{"formula": "(110) surface of molybdenum with a 2×1 superstructure of oxygen in threefold hollows at half-monolayer coverage", "case": "C atom (bonded to H, 2 C and Mg; C-C 1.39 to 1.44 Å, C-Mg 2.40 Å) of intact adsorbed MgCp2, surface coverage 0.89 nm⁻²", "xc": "RPBE ΔSCF on r2SCAN+rVV10 geometries", "remark": "its lab check passed, but had no case like this; partly dissociated, with a bond stretched by over 18%", "core-level C 1s binding energy (from the Fermi level, calibrated to one measured line) [eV]": 283.90}
{"formula": "SiHCl₃_ad on the Si termination of tetragonal MoSi₂(112) already bearing O adatoms at an areal density of 12.1 nm⁻²", "case": "slab area 1.24 × 10⁻¹⁴ cm² per cell", "xc": "RPBE//rev-vdW-DF2", "remark": "the same calculation in rev-vdW-DF2 missed its lab check on clean surfaces; the surface itself rearranges; the layer has a lower arrangement that the search missed; may include a further rebuilding of the surface; it binds differently on the clean surface", "change in adsorption energy from the clean surface (positive if weaker) [eV]": 0.04}
{"formula": "a Si dangling bond (backed by three O) near the interface of SiO2 on Si(001)", "case": "3.1 Å into the amorphous SiO2 from interface 1, total charge 0, reaction: Si• + H2 → Si-H + H", "xc": "RPBE", "remark": "one path at one site in one model; an end point may not be fully relaxed; the products have a lower arrangement; the same calculation in HSE06 missed its lab check", "reverse barrier [eV]": 0.06, "reaction energy (final less initial state) [eV]": 0.50}
{"formula": "amorphous InGaZnO₄ with a low mass density of 4.75 g cm⁻³", "case": "Zn atom (bonded to 4 O; 3.02 Å from the defect) at interstitial H (charge +1; as a hydroxyl; nearest metals In at 2.6 Å, In at 2.6 Å, Zn at 2.8 Å, In at 2.8 Å and Zn at 3.0 Å)", "xc": "DFT (r2SCAN)", "remark": "such values missed their lab check; a learned potential made the glass", "quadrupole coupling C_Q of ⁶⁷Zn [MHz]": -36.3, "field-gradient asymmetry η": 0.49}
{"formula": "α-cristobalite SiO₂(101) surface with 4.9 single silanol groups/nm²", "case": "reaction O-SiHCl2* + NH2 → O-SiCl2* + NH3 (hydrogen abstraction by a radical; following O-H* + SiHCl3 → O-SiHCl2* + HCl; the grafted Si is bonded to one O of the surface), simulation box cross-sectional area: 1.63 nm2", "xc": "r2SCAN+rVV10", "remark": "not checked against measurements; depends by tenths of an eV on whether the radical is hydrogen-bonded; depends on whether the radical takes a hydrogen bond", "activation barrier (from the adsorbed state) [eV]": 0.08, "transition-state energy (relative to the separated reactants) [eV]": 0.03, "reverse barrier (from the adsorbed products) [eV]": 0.87, "overall barrier (largest rise from any state to a later one, desorption included) [eV]": 0.11}
{"formula": "TiO₂ in its anatase form", "case": "+3% biaxially strained (112) film, C2/c structure, axes as in the parent anatase cell, a ≤ b, single-domain fixed-strain response at 0 K", "xc": "r2SCAN+rVV10 with PBEsol's Born charges and ε∞", "remark": "this method missed its lab check", "lowest principal static permittivity": 28.7, "middle principal static permittivity": 65.8, "highest principal static permittivity": 75.8}
{"formula": "interstitial Co in a-SiCN:H with 39 at.% H", "case": "defect charge +1, EF at mid-gap, mean over cells (lowest-energy site in each)", "xc": "DFT (r2SCAN)", "remark": "not checked against measurements; the glass is a bond-switching model; the glass settled further in some cells", "solution energy (against bulk Co) [eV]": 2.35, "solution energy (against a free Co atom) [eV]": -2.27}
{"formula": "amorphous Ga2O3", "case": "Ga atom (neighbours O at 1.93, 1.97 and 1.98 Å; nearest metal Ga at 2.84 Å; 1.6 Å from the defect) with the most spin in its sphere at an O vacancy (charge +1; the missing O was bonded to 3 Ga; nearest metals Ga at 1.6 Å, Ga at 2.8 Å, Ga at 2.9 Å, Ga at 3.2 Å and Ga at 3.3 Å)", "xc": "HSE06 on r2SCAN geometries", "remark": "not checked against measurements; a learned potential made the glass; this method's Ga and In couplings were 30 to 70% too small in two measured radicals; the isotropic part lacks core polarization; this form is never the stable one in HSE06", "isotropic ⁶⁹Ga hyperfine coupling [MHz]": 5423, "principal ⁶⁹Ga hyperfine value (smallest in size) [MHz]": 5357, "principal ⁶⁹Ga hyperfine value (middle in size) [MHz]": 5360, "principal ⁶⁹Ga hyperfine value (largest in size) [MHz]": 5552}
{"formula": "unsupported (100) nanosheet comprising 6 cationic layers of orthorhombic Pca21-ZrO₂", "case": "polar axis c, 1×2 cell, bare, doped with 1 Al for Zr and 1 interstitial H per 51 Å² cell, dopants in the outermost cation layer", "xc": "PBEsol on r2SCAN+rVV10 geometries", "remark": "the same calculation in r2SCAN+rVV10 missed its lab check; the doped film is only metastable; the doped film is only metastable with the dopants in the middle", "segregation energy from the film's middle (negative if favorable) [eV per Al]": -1.481}
{"formula": "excess hydrogen atom in a-Ti₃₅Si₂₂N₄₃", "case": "average over simulation cells, without tunneling correction", "xc": "RPBE + harmonic transition-state theory on rescaled r2SCAN geometries and vibrations", "remark": "not checked against measurements; for H in metallic glasses such barriers are mostly above the measured ones; a learned potential made the glass; may be off by several orders of magnitude", "log10 of the diffusivity in m²/s (25 °C)": -28.2, "log10 of the diffusivity in m²/s (100 °C)": -23.7, "log10 of the diffusivity in m²/s (400 °C)": -15.9}
{"formula": "amorphous 1:3:6 indium-gallium-zinc oxide", "case": "84 O atoms, quenched sample no. 4, free of defects", "xc": "DFT (r2SCAN)", "remark": "not checked against measurements; a learned potential made the glass", "mean initial-state O 1s binding-energy shift (of the 8 bonded to 2 Ga and 1 Zn, relative to the mean of all) [eV]": 0.01, "mean initial-state O 1s binding-energy shift (of the 9 bonded to 2 Ga and 2 Zn, relative to the mean of all) [eV]": 0.36, "mean initial-state O 1s binding-energy shift (of the 12 bonded to 1 Ga and 2 Zn, relative to the mean of all) [eV]": -0.22, "mean initial-state O 1s binding-energy shift (of the 15 bonded to 1 Ga and 3 Zn, relative to the mean of all) [eV]": 0.19, "mean initial-state O 1s binding-energy shift (of the 3 bonded to 2 In, 1 Ga and 1 Zn, relative to the mean of all) [eV]": 0.02, "mean initial-state O 1s binding-energy shift (of the 5 bonded to 1 In, 1 Ga and 1 Zn, relative to the mean of all) [eV]": -0.38}
{"formula": "gas-phase reaction LaH3 → LaH2 + H", "xc": "a collision-limit estimate on ωB97M(2)//PBE0-D3(BJ)", "remark": "not checked against measurements", "log10 of an upper bound on the high-pressure rate constant in s⁻¹ (200 °C)": -15.2, "log10 of an upper bound on the high-pressure rate constant in s⁻¹ (300 °C)": -9.7, "log10 of an upper bound on the high-pressure rate constant in s⁻¹ (400 °C)": -5.9}
{"formula": "Re(0001) + 1.0 Cl nm⁻² (terrace)", "case": "etch step *ReCl2 + *Cl → ReCl3(g) (the Re is an adatom, and takes Cl from the terrace), periodic surface cell, 1.05 nm² in area", "xc": "RPBE//r2SCAN+rVV10", "remark": "not checked against measurements; a higher saddle may lie on the way; the open-shell product is less sure", "overall barrier (largest rise from any state to a later one, desorption included) [eV]": 4.47}
{"formula": "P at the coincidence interface of Mo(110) with Ru(0001)", "case": "one solute atom per 1.05 nm², matched at 15:16 surface cells, rotated by 24.7°, Ru strained by 3% and 0.9%", "xc": "RPBE", "remark": "the same calculation in r2SCAN missed its lab check; an idealized interface, with no sites tried inside the Ru", "Rice-Wang change in the work of separation per solute atom (negative if embrittling) (solute on the Ru fracture surface) [eV]": -1.17}
{"formula": "wurtzite GaN co-doped with Li (4.17% of cation sites) and Ti (8.33% of cation sites)", "case": "fully relaxed, single Ga₄₂Ti₄Li₂N₄₈ SQS, single domain", "xc": "DFT (r2SCAN)", "remark": "not checked against measurements", "elastic constant C11 [GPa]": 327, "elastic constant C12 [GPa]": 126, "elastic constant C13 [GPa]": 99, "elastic constant C33 [GPa]": 351, "elastic constant C44 [GPa]": 88}
{"formula": "α-Al2O3", "sg": "R-3c", "case": "Sb on Al's site, net spin 0 μB at charge +2 and 1 μB at charge +1", "xc": "HISS", "remark": "one charge is never the lowest (negative U); from an extrapolated curve; such barriers missed their lab check, and real ones can be far lower", "classical capture barrier from the configuration-coordinate curves (electron capture at charge +2) [eV]": 0.57}
{"formula": "H-loss channel forming CHBr₂⁻ in DEA to gaseous CH₂Br₂", "xc": "ωB97M-V//ωB97X-D3(BJ)", "remark": "not checked against measurements", "thermochemical threshold energy at 0 K [eV]": 2.44}
{"formula": "Hf₀.₂₅Zr₀.₇₅O₂ (Pca2₁) doped with Ce at 6.25% of the cation sublattice", "case": "zero stress, single Zr₂₃Hf₇Ce₂O₆₄ SQS, homogeneous polarization switching via Pbcm, O ions crossing the cation planes", "xc": "HSE06 on r2SCAN+rVV10 geometries", "calculated band gap (at the transition state) [eV]": 4.01}
{"formula": "clean W(110)", "case": "reaction HfCp(NMe2)3 → Hf(C5H5)(NMe2)2* + NMe2* (HfCp(NMe2)3 = (cyclopentadienyl)tris(dimethylamido)hafnium) at a full inhibitor layer of pyridine (bound by pyridine → C5H4N* + ½ H2; 4.7 per nm²), 1.48 nm² of surface per supercell", "xc": "rev-vdW-DF2//r2SCAN+rVV10", "remark": "not checked against measurements; from a constrained structure, not a true saddle", "transition-state energy (relative to the separated reactants) [eV]": 5.07, "activation barrier (from the adsorbed state) [eV]": 5.67, "shift of the transition-state energy by the inhibitor (inhibited less uninhibited surface, each at its best site) [eV]": 7.45}
{"formula": "α-Si3N4", "sg": "P31c", "case": "P on N's site, on the 6c site with 3 Si neighbours at a mean 1.73 Å", "xc": "r2SCAN with HSE06 band edges", "remark": "the host's gap may be too narrow", "transition level above valence band (+2/+1) [eV]": 0.46, "transition level below conduction band (+2/+1) [eV]": 5.67, "transition level above valence band (+1/0) [eV]": 1.15, "transition level below conduction band (+1/0) [eV]": 4.99, "transition level above valence band (0/-2) [eV]": 5.10, "transition level below conduction band (0/-2) [eV]": 1.03}
{"formula": "a 5-layer stack of WS2 in AbA BaB CbC BcB CbC stacking", "case": "sites lettered from the bottom, anions in capitals", "xc": "HSE06 on r2SCAN+rVV10 geometries", "remark": "not checked against measurements", "valence band maximum relative to the vacuum above (at Γ) [eV]": -5.512, "share of the valence band maximum on layer 1 from the bottom [%]": 9, "share of the valence band maximum on layer 2 from the bottom [%]": 35, "share of the valence band maximum on layer 3 from the bottom [%]": 35, "share of the valence band maximum on layer 4 from the bottom [%]": 18, "share of the valence band maximum on layer 5 from the bottom [%]": 3}
{"formula": "gas-phase electron-impact dissociative ionization CF₃CH₂OCF₂CHF₂ + e⁻ → CF₃⁺ + CHF₂CF₂OCH₂ + 2e⁻", "case": "parent molecule: 1,1,2,2-tetrafluoroethyl 2,2,2-trifluoroethyl ether", "xc": "B2GP-PLYP-D3(BJ)//ωB97X-D3(BJ)", "remark": "this method's mean absolute error is over its lab check's limit", "thermochemical threshold energy at 0 K [eV]": 13.04}
{"formula": "the gas-phase dissociation AlMe2Ph⁻ → AlMe2 + Ph⁻", "xc": "ωB97M-V//ωB97X-D3(BJ)", "remark": "not checked against measurements", "dissociation energy at 0 K [eV]": 3.03}
{"formula": "tetragonal rutile tin dioxide", "case": "vacant Sn site, charge -4, atom: Sn with 6 O at 1.95 to 2.15 Å, 3.1 Å from the defect", "xc": "PBEsol ΔSCF on r2SCAN geometries", "remark": "such values missed their lab check, which had only other elements", "core-level Sn 3d binding-energy shift (relative to the perfect crystal) [eV]": -1.86}